First-principles data

formula; method; remark; vacuum work function of the electrode cleaved from the insulator [eV]; unrelaxed W_sep [J m⁻²]
Mn3Lu/Al2O3; r2SCAN; a learned potential made the glass; 2.946; 3.092
Lu3Y/HfO2; r2SCAN; a learned potential made the glass; 3.105; 4.218